Computed values

[DFT-PBEsol] TiW2Al6 in C222: reflectance at 589 nm = 46.21 %, index of refraction at 589 nm = 2.510, optical extinction coefficient at a wavelength of 589 nm = 2.519, index of refraction at 193 nm = 1.713, optical extinction coefficient at a wavelength of 193 nm = 3.308
[WC] TaRu in No. 123, -0.5% (100) biaxial strain: reflectance at 589 nm = 52.34 %, index of refraction at 589 nm = 4.274, optical extinction coefficient at a wavelength of 589 nm = 2.837, index of refraction at 193 nm = 1.265, optical extinction coefficient at a wavelength of 193 nm = 3.160
[DFT-PBEsol] TiAu3 in No. 59: reflectance at 589 nm = 45.88 %
[HSE06+BSE] KBiSn2O6 in No. 146: reflectance at 589 nm = 15.99 %, index of refraction at 589 nm = 2.333
[DFT-PBEsol] ordered Mg0.5Cd0.5B2 in No. 8: reflectance at 589 nm = 68.91 %, index of refraction at 589 nm = 0.993, optical extinction coefficient at a wavelength of 589 nm = 2.967, index of refraction at 193 nm = 3.109, optical extinction coefficient at a wavelength of 193 nm = 1.583
[HSE06+BSE] Ca2Ga2O5 in No. 46: reflectance at 589 nm = 10.08 %, index of refraction at 589 nm = 1.930
[DFT-PBEsol] In6N3P2As in Pmm2: reflectance at 589 nm = 43.40 %, index of refraction at 589 nm = 4.010, optical extinction coefficient at a wavelength of 589 nm = 1.799, index of refraction at 193 nm = 1.268, optical extinction coefficient at a wavelength of 193 nm = 1.992
[DFT-r2SCAN] SrW2O6 in No. 162, at the lattice parameters of CaW2O6: reflectance at 589 nm = 6.881 %, index of refraction at 589 nm = 1.711, optical extinction coefficient at a wavelength of 589 nm = 0.008, index of refraction at 193 nm = 1.738, optical extinction coefficient at a wavelength of 193 nm = 0.856
[DFT-PBEsol] W6CoMn2Ni3 in P4mm: reflectance at 589 nm = 62.65 %, index of refraction at 589 nm = 3.535, optical extinction coefficient at a wavelength of 589 nm = 4.158, index of refraction at 193 nm = 0.814, optical extinction coefficient at a wavelength of 193 nm = 2.778
[G0W0+BSE] Al4CO4 in Cmc21, +6.75% shear strain between [010] and [100]: reflectance at 589 nm = 8.802 %, index of refraction at 589 nm = 1.844 [experiment: unstrained Al4CO4 (orthorhombic): refractive index = 1.985 (at 589 nm, least principal value)]
[DFT-PBEsol] CaSnNb2O8 in No. 119: reflectance at 589 nm = 17.30 %, index of refraction at 589 nm = 2.423, optical extinction coefficient at a wavelength of 589 nm = 0.039, index of refraction at 193 nm = 2.455, optical extinction coefficient at a wavelength of 193 nm = 1.258
[DFT-r2SCAN] La3Cu4Ge4 in No. 217: reflectance at 589 nm = 58.03 %, index of refraction at 589 nm = 2.888, optical extinction coefficient at a wavelength of 589 nm = 3.522, index of refraction at 193 nm = 1.086, optical extinction coefficient at a wavelength of 193 nm = 1.958
[DFT-PBEsol] BeZrIrAl in No. 111: reflectance at 589 nm = 50.12 %, index of refraction at 589 nm = 4.310, optical extinction coefficient at a wavelength of 589 nm = 2.523, index of refraction at 193 nm = 1.654, optical extinction coefficient at a wavelength of 193 nm = 2.642
[DFT-PBEsol] Cu2AgAsSeS3 in No. 8 (remark: doubtful): reflectance at 589 nm = 32.43 %, optical extinction coefficient at a wavelength of 589 nm = 0.925
[B3LYP] CdHg3MgSe5 in Imm2: reflectance at 589 nm = 23.74 %, index of refraction at 589 nm = 2.800, optical extinction coefficient at a wavelength of 589 nm = 0.498, index of refraction at 193 nm = 2.323, optical extinction coefficient at a wavelength of 193 nm = 1.480
[DFT-r2SCAN] SrCoHgGa2 in No. 123: reflectance at 589 nm = 54.50 %, index of refraction at 589 nm = 4.404, optical extinction coefficient at a wavelength of 589 nm = 3.084, index of refraction at 193 nm = 1.008, optical extinction coefficient at a wavelength of 193 nm = 1.817
[DFT-PBEsol] PbMgZn2Te4 in P3m1: reflectance at 589 nm = 30.66 %, index of refraction at 589 nm = 3.450, optical extinction coefficient at a wavelength of 589 nm = 0.313, index of refraction at 193 nm = 1.246, optical extinction coefficient at a wavelength of 193 nm = 2.147
[DFT-r2SCAN] TaIr in No. 221: reflectance at 589 nm = 63.00 %, index of refraction at 589 nm = 0.946, optical extinction coefficient at a wavelength of 589 nm = 2.538, index of refraction at 193 nm = 2.021, optical extinction coefficient at a wavelength of 193 nm = 3.125
[DFT-PBEsol] AgNiS2 in No. 194, +1.5% (0001) biaxial strain: reflectance at 589 nm = 51.49 %, index of refraction at 589 nm = 2.776, optical extinction coefficient at a wavelength of 589 nm = 2.938, index of refraction at 193 nm = 1.562, optical extinction coefficient at a wavelength of 193 nm = 0.946
[DFT-PBEsol] Cu2HgSnS2Se2 in No. 1, at p = 4 GPa: reflectance at 589 nm = 33.02 %, index of refraction at 589 nm = 3.272, optical extinction coefficient at a wavelength of 589 nm = 1.136, index of refraction at 193 nm = 1.956, optical extinction coefficient at a wavelength of 193 nm = 1.924
[DFT-PBEsol] VNiGe in No. 187, sheared by +3% between the [0001] and [1-100] axes: reflectance at 589 nm = 48.52 %, index of refraction at 589 nm = 3.656, optical extinction coefficient at a wavelength of 589 nm = 2.593, index of refraction at 193 nm = 2.023, optical extinction coefficient at a wavelength of 193 nm = 2.456
[DFT-r2SCAN] In5GaAs3Sb3 in No. 25, -0.75% (100) biaxial strain: reflectance at 589 nm = 38.88 %, index of refraction at 589 nm = 3.963, index of refraction at 193 nm = 0.957, optical extinction coefficient at a wavelength of 193 nm = 2.250
[rev-vdW-DF2] GaP5 in No. 9, at p = 6 GPa: reflectance at 589 nm = 55.07 %, index of refraction at 589 nm = 4.779, optical extinction coefficient at a wavelength of 589 nm = 3.024, index of refraction at 193 nm = 1.198, optical extinction coefficient at a wavelength of 193 nm = 2.837
[v2-sregTM] Ti4N3 in No. 139: reflectance at 589 nm = 56.48 %, index of refraction at 589 nm = 2.637, optical extinction coefficient at a wavelength of 589 nm = 3.318, index of refraction at 193 nm = 2.047, optical extinction coefficient at a wavelength of 193 nm = 1.790
[DFT-PBEsol] Ir3TiAl4 in No. 10 (remark: doubtful: it relaxed to a cell whose proportions differ from the given one's by over 8%): reflectance at 589 nm = 55.98 %, index of refraction at 589 nm = 3.517, optical extinction coefficient at a wavelength of 589 nm = 3.399, index of refraction at 193 nm = 2.054, optical extinction coefficient at a wavelength of 193 nm = 1.996
[DFT-PBEsol] Cu3Sn in No. 194, +2.4% (11-20) biaxial strain: reflectance at 589 nm = 66.62 %, index of refraction at 193 nm = 1.079, optical extinction coefficient at a wavelength of 193 nm = 2.104
[DFT-PBEsol] InGeP in No. 156: reflectance at 589 nm = 41.24 %, index of refraction at 589 nm = 4.019, optical extinction coefficient at a wavelength of 589 nm = 1.472, index of refraction at 193 nm = 0.960, optical extinction coefficient at a wavelength of 193 nm = 2.469
[DFT-r2SCAN] ZrCu2Pb in No. 194, at the lattice parameters of ZrCu2Sn: reflectance at 589 nm = 53.63 %, index of refraction at 589 nm = 4.771, optical extinction coefficient at a wavelength of 589 nm = 2.801, index of refraction at 193 nm = 1.377, optical extinction coefficient at a wavelength of 193 nm = 2.386
[DFT-r2SCAN] Cu2BiSbS2H4 in No. 38: reflectance at 589 nm = 47.27 %, index of refraction at 589 nm = 4.631, optical extinction coefficient at a wavelength of 589 nm = 1.850, index of refraction at 193 nm = 1.458, optical extinction coefficient at a wavelength of 193 nm = 1.854
[DFT-r2SCAN] CuMoO4 in P2/c: reflectance at 589 nm = 25.91 %, index of refraction at 589 nm = 3.042, optical extinction coefficient at a wavelength of 589 nm = 0.293, index of refraction at 193 nm = 1.812, optical extinction coefficient at a wavelength of 193 nm = 0.974
[LAK] Ag6InSn in No. 187: reflectance at 589 nm = 75.59 %, index of refraction at 589 nm = 1.566, optical extinction coefficient at a wavelength of 589 nm = 4.368, index of refraction at 193 nm = 0.900, optical extinction coefficient at a wavelength of 193 nm = 1.446
[DFT-r2SCAN] HfRhIn5 in No. 123, at p = 1 GPa: reflectance at 589 nm = 53.53 %, index of refraction at 589 nm = 3.300, optical extinction coefficient at a wavelength of 589 nm = 3.149, index of refraction at 193 nm = 1.004, optical extinction coefficient at a wavelength of 193 nm = 2.460